DFT results

Q: What does DFT-PBEsol give for BaYMn2O6 [P4/mmm]?
A: The B0 is 180 GPa.

Task: estimate the DFT-r2SCAN result for LuScGe2O7 [C2].
Answer: B0 144 GPa

Q: What does DFT-PBEsol give for La2Ni2SnSiP2 [P4mm]?
A: The B0 is 85 GPa.

Task: estimate the PET-OMat-S (machine-learned potential) result for FePtP6 [C2/m].
Answer: B0 144 GPa